Computed values

[DFT-PBEsol] ScAuGe [P4/nmm, tetragonal], (100)-oriented surface, slab thickness = 11.9 Å: computed Eg = 0.0 eV
[DFT-PBEsol] α-gallia [R-3c, rhombohedral], neutral Va_O defect, calculated in a cell of 40 atoms: avg. 1NN radial relaxation around the defect (+ outward, − inward) = -0.086 Å, maximum change in position of a host atom = 0.294 Å
[DFT-PBE] Sr2HfTiO6 [I4/m, tetragonal], K_Sr defect, on 1 of 6 sublattice sites: unit cell dimension a = 5.701 Å, unit cell dimension c = 8.112 Å, average distance from the dopant site to its 12 nearest neighbors = 2.905 Å, change in average atomic volume = 0.822 %
[DFT-r2SCAN] MoW2O9 [P-3m1]: highest zone-center phonon frequency of the computed cell = 1050 cm⁻¹
[RPBE] Sn4GeSeTe4 [Cm, monoclinic], neutral Ge_Te defect (site 3 of 4), supercell size: 30 atoms, reference: pure elements (remark: doubtful: it includes the strain energy of another functional's geometry): defect formation enthalpy ΔHf = 1.1 eV
[DFT-r2SCAN] Hf3TaC4 [P4/mmm, tetragonal], Mo_Ta defect, on 1 of 4 sublattice sites: mean density of states in a window of roughly ±0.4 eV centred on EF = 0.219 states/eV per atom
[LAK] InGaNAs [P3m1, trigonal], +2.4% biaxial strain in the (0001) plane, indexed on the ordered cell: mean density of states in a window of roughly ±0.4 eV centred on EF = 0.209 states/eV per atom
[DFT-r2SCAN] Al3PAs2 [I-4m2, tetragonal], neutral Va_P defect, calculated in a cell of 30 atoms: total spin magnetic moment of the cell = 0.999 μ_B, maximum spin magnetic moment on a single atom = 0.047 μ_B
[DFT-r2SCAN] K2PtF6 (potassium hexafluoroplatinate) [P-3, trigonal], neutral F_i defect, supercell size: 27 atoms, reference: pure elements (remark: doubtful: it includes the strain energy of another functional's geometry): defect formation enthalpy ΔHf = 0.9 eV
[DFT-PBE] GeSi2N4 [Pm, monoclinic], neutral Va_Si defect (site 2 of 4), calculated in a cell of 28 atoms: total spin magnetic moment of the cell = 3.998 μ_B
[MACE-MPA-0 (machine-learned potential)] CdScInO4 [R3m, rhombohedral], neutral Va_Cd defect, supercell size: 28 atoms, reference: pure elements: defect formation enthalpy ΔHf = 4.0 eV
[DFT-r2SCAN] W4S3O5, ultrathin sheet (remark: doubtful): ionization energy = 5.4 eV